* pristine (-111) facet of m-HfO2, C atom (bonded to 2 C and F; one of 2 alike) of intact adsorbed hexafluorobutadiene, adsorption density 0.76 nm⁻²: HSE06 ΔSCF on r2SCAN+rVV10 geometries (remark: its lab check passed, but had no case like this; at best metastable, as a reacted form is lower) core-level C 1s binding energy (from the vacuum level of the adsorbate-free surface, calibrated to one measured line) 292.49 eV
* clean β-Si3N4(0001) surface, C atom (bonded to 3 H and C; 1.9 Å above the adsorbate-free surface's top heavy atom; one of 2 alike) of intact adsorbed SiH3(NiPr2), adsorption density 0.67 nm⁻²: HSE06 ΔSCF on r2SCAN+rVV10 geometries (remark: its lab check passed, but had no case like this; the surface is metastable, as it has a lower form; at best metastable, as a reacted form is lower) core-level C 1s binding energy (from the vacuum level of the adsorbate-free surface, calibrated to one measured line) 291.01 eV
* α-cristobalite SiO2(101) with 4.9 Q³ silanols/nm², C atom (in a molecule with no bond to the surface; bonded to 2 H, N and C; one of 2 alike) of intact adsorbed ethylenediamine, adsorption density 0.61 nm⁻²: r2SCAN ΔSCF on r2SCAN+rVV10 geometries (remark: its lab check passed, but had no case like this) core-level C 1s binding energy (from the vacuum level of the adsorbate-free surface, calibrated to one measured line) 291.90 eV
* non-crystalline Al2O3 carrying 7.2 OH per nm² of surface, C atom (bonded to 2 H, O and C; one of 4 alike) of intact adsorbed Hf(OEt)4, adsorption density 0.45 nm⁻²: r2SCAN ΔSCF on r2SCAN+rVV10 geometries (remark: its lab check passed, but had no case like this; one small patch, and a learned potential made the glass; the surface is metastable, as it has a lower form; a bond of the surface opens) core-level C 1s binding energy (from the vacuum level of the adsorbate-free surface, calibrated to one measured line) 290.85 eV
* bare (0001)-oriented slab of hexagonal La2O3, C atom (bonded to H, N and C; one of 2 alike) of intact adsorbed pyridine, adsorption density 0.83 nm⁻²: r2SCAN ΔSCF on r2SCAN+rVV10 geometries (remark: its lab check passed, but had no case like this; a little less sure, as it converged slowly) core-level C 1s binding energy (from the vacuum level of the adsorbate-free surface, calibrated to one measured line) 291.02 eV
* Ge(100)-(2×1), with one H on each dimer atom, C atom (in C6H14N; bonded to 3 H and C; one of 4 alike) of the adsorbed product of the step Ge-H* + SiH3(NiPr2) → Ge-NiPr2* + SiH4, coverage 0.78 per nm²: HSE06 ΔSCF on r2SCAN+rVV10 geometries (remark: the product may have lower forms) core-level C 1s binding energy (from the vacuum level of the adsorbate-free surface, calibrated to one measured line) 289.05 eV